Al$_3$PtIr$_2$Zr$_3$ (P$\bar{6}$2m) | r2SCAN | small-sphere absorption in water over the 400–700 nm range: 12 μm²/μm³ | small-sphere absorption in water over the 700–1350 nm range: 4.5 μm²/μm³
CuRuY (Cmcm) | r2SCAN | small-sphere absorption in water over the 400–700 nm range: 14 μm²/μm³ | small-sphere absorption in water over the 700–1350 nm range: 4.5 μm²/μm³
GaRuTa$_6$ (Pm$\bar{3}$) | r2SCAN | small-sphere absorption in water over the 400–700 nm range: 11 μm²/μm³ | small-sphere absorption in water over the 700–1350 nm range: 2.7 μm²/μm³
Ga$_2$IrSc$_3$ (P4/mmm) | r2SCAN | small-sphere absorption in water over the 400–700 nm range: 15 μm²/μm³ | small-sphere absorption in water over the 700–1350 nm range: 3.8 μm²/μm³
Zn$_4$AuPd (C2/m) | r2SCAN | small-sphere absorption in water over the 400–700 nm range: 22 μm²/μm³ | small-sphere absorption in water over the 700–1350 nm range: 2.7 μm²/μm³
GaZnSr$_2$ (P4/mmm) | r2SCAN | small-sphere absorption in water over the 400–700 nm range: 32 μm²/μm³ | small-sphere absorption in water over the 700–1350 nm range: 6.6 μm²/μm³
Mg$_2$Sc$_5$ (I4/mmm) | r2SCAN | small-sphere absorption in water over the 400–700 nm range: 21 μm²/μm³ | small-sphere absorption in water over the 700–1350 nm range: 5.9 μm²/μm³
IrLa$_2$ (P4$_2$/mnm) | r2SCAN | small-sphere absorption in water over the 400–700 nm range: 19 μm²/μm³ | small-sphere absorption in water over the 700–1350 nm range: 4.5 μm²/μm³
SnPdSc$_2$ (P2$_1$/m) | r2SCAN | small-sphere absorption in water over the 400–700 nm range: 19 μm²/μm³ | small-sphere absorption in water over the 700–1350 nm range: 4.7 μm²/μm³
SnGaSc$_4$C$_2$ (P$\bar{6}$m2) | r2SCAN | small-sphere absorption in water over the 400–700 nm range: 20 μm²/μm³ | small-sphere absorption in water over the 700–1350 nm range: 5.6 μm²/μm³
AlZn$_3$Sr$_2$Ge$_4$ (P$\bar{4}$m2) | r2SCAN | small-sphere absorption in water over the 400–700 nm range: 11 μm²/μm³ | small-sphere absorption in water over the 700–1350 nm range: 6.1 μm²/μm³
MnSbO4 (I41md) | r2SCAN+U | small-sphere absorption in water over the 400–700 nm range: 3.6 μm²/μm³ | small-sphere absorption in water over the 700–1350 nm range: 5.2 μm²/μm³